According to PBEsol, the (11-20) face of Co2AgAl in P3m1 (8.1 Å thick film) has a net magnetic moment of 0.74 μB/atom. According to r2SCAN, the (10-10) face of Fe3Al2Ge in P6_3/mmc (8.4 Å thick film) has a net magnetic moment of 1.13 μB/atom. According to HISS, Mn4AlSnC2 in P-6m2 (remark: not the ground state) has a net magnetic moment of 1.46 μB/atom. According to TASK, Fe2Pd3Au in P4/mmm has a net magnetic moment of 1.24 μB/atom. According to HISS, the (1 1 0) face of Rh4Co in I4/m (8.3 Å thick film) has a net magnetic moment of 1.59 μB/atom. According to r2SCAN+rVV10, the (1 0 0) face of Co8Pt3 in C2/m (11.7 Å thick film) has a net magnetic moment of 1.54 μB/atom. At the r2SCAN+rVV10 level, the (1 0 1) face of Mn3Fe4 in I4/mmm (8.2 Å thick film) (remark: doubtful: the cells may differ in a second way, such as a distortion that only some of them made, so their differences needn't come from the stated change) shows a net magnetic moment of 3.27 μB/atom. According to PBEsol, ScMnCo2C in P4/mmm has a net magnetic moment of 0.39 μB/atom. At the r2SCAN+rVV10 level, Li4MgCdCo2N4 in Pm (remark: not the ground state) shows a net magnetic moment of 0.50 μB/atom. According to MS-PBEl, the (1 0 0) face of TiHf2NbO8 in Cmmm (10.1 Å thick film) has a net magnetic moment of 0.08 μB/atom. According to PBEsol, MgMnRhPt in F-43m has a net magnetic moment of 1.06 μB/atom. At the HSE03 level, CrGeO4 in I4_1md shows a net magnetic moment of 0.33 μB/atom. According to optPBE-vdW, HfV3Bi2 in Cmcm (remark: doubtful) has a net magnetic moment of 0.15 μB/atom. At the HSE06 level, the (10-10) face of AgMnSe2 in P-3m1 (6.5 Å thick film) shows a net magnetic moment of 1.00 μB/atom. According to r2SCAN, the (100) surface of EuFCl in P4/nmm (6.0 Å film) has a net magnetic moment of 2.33 μB/atom. At the LDA level, the (1 0 0) face of Ir8Co in I4/mmm (8.0 Å thick film) shows a net magnetic moment of 0.11 μB/atom. At the r2SCAN level, a (10-10) film of Co2Ni2Cu (~8 Å thick, indexed on the ordered crystal's axes, outermost Ni replaced by Ir) shows a net magnetic moment of 1.01 μB/atom. According to HSE12s, the (1 0 0) face of FeCoPt in I4mm (5.3 Å thick film) has a net magnetic moment of 2.08 μB/atom. According to PBEsol, the (1 0 0) face of MnGa3 in P4_2/mnm (15.4 Å thick film) has a net magnetic moment of 0.22 μB/atom. At the PBEsol level, the (11-20) face of Ti6WO12 in R-3 (9.0 Å thick film) shows a net magnetic moment of 0.21 μB/atom. At the rVV10+SOC level, a (0001) film of CoCu4 (slab thickness ca. 10 Å, Miller indices {111} referred to the underlying cubic lattice) shows a net magnetic moment of 0.28 μB/atom. According to BEEF-vdW, Co6CuAg2Al6 in Fmmm has a net magnetic moment of 0.46 μB/atom. According to HSE06, the (0001) face of MgCrO3 in R-3 (9.1 Å thick film) has a net magnetic moment of 0.40 μB/atom. According to r2SCAN, FePt2Au in P4/mmm has a net magnetic moment of 1.02 μB/atom.